{"formula": "GaIn2Y2N5", "sg": "R-3m, No. 166", "xc": "r²SCAN", "computed energy band gap [eV]": 1.66}
{"formula": "Al4InN2P3", "sg": "R3m, No. 160", "case": "+3% equibiaxial strain in (10-10), other strain components zero", "xc": "HSE", "computed E_g^dir [eV]": 0.231, "total energy per atom referenced to zero strain [meV/atom]": 24.48, "average in-plane normal stress (+ tensile, − compressive) [GPa]": 7.111}
{"formula": "LaAl3", "sg": "Pmmn", "xc": "r²SCAN", "bulk resistivity at room temperature [uOhm cm]": 30.6}
{"formula": "VTiCSi", "sg": "P-3m1, No. 164", "xc": "r²SCAN", "unit-cell parameter a [Å]": 2.995, "lattice constant c [Å]": 12.36, "density ρ [g/cm^3]": 4.804, "mean nearest-neighbor separation [Å]": 2.190}
{"formula": "Ti2YN3", "sg": "I4/mmm, No. 139", "case": "external pressure of 3 GPa", "xc": "rMS-RPBEl", "density of electronic states g(E) within roughly 0.2 eV on either side of the Fermi level [states/eV per atom]": 0.395}
{"formula": "RhInNa2Cl6", "sg": "R3, No. 146", "xc": "r2SCAN+D3(BJ)", "magnetization M [μB/atom]": 0.20}
{"formula": "SrH2SnO2BrCl", "sg": "Cm, No. 8", "xc": "MACE-MPA-0 (machine-learned potential)", "formation energy per atom [eV per atom]": -1.73}
{"formula": "Cu2SmGe2", "sg": "I4/mmm, No. 139", "xc": "PBEsol+SOC", "remark": "not the ground state", "computed energy band gap [eV]": 0.00}
{"formula": "Mo2ZrB2", "sg": "I4/mmm, No. 139", "xc": "HSE", "density of electronic states g(E) within roughly 0.2 eV on either side of the Fermi level [states/eV per atom]": 0.269}
{"formula": "ZnRu2Ce2", "sg": "Immm, No. 71", "case": "constrained to the La2Ru2Zn lattice", "xc": "LDA (VWN)", "computed energy band gap [eV]": 0.00}
{"formula": "Fe3CoMn2", "sg": "P4/mmm", "case": "at 5 GPa", "xc": "SevenNet-l3i5 (machine-learned potential)", "remark": "without LO-TO splitting", "ω_max(Γ) [cm⁻¹]": 421}
{"formula": "PbGeSi4", "sg": "Cm", "xc": "r²SCAN", "atomic volume [Å³/atom]": 23.2}